At the optB88-vdW//rev-vdW-DF2 level, the reaction Mo((CH3)3CN)2(N(CH3)2)2* → Mo(CH3C(CH2)(CH3)N)((CH3)3CN)(N(CH3)2)2* + H* on Mo(110) precovered with 1.1 (CH3)3CN per nm² (cell cross-section 1.75 nm^2) (remark: the same calculation in rev-vdW-DF2 missed its lab check on clean surfaces' barriers) shows an energy of the transition state relative to the gas-phase reactant of -3.43 eV and an energy of the transition state less that on the clean surface, both relative to the gas of 0.40 eV.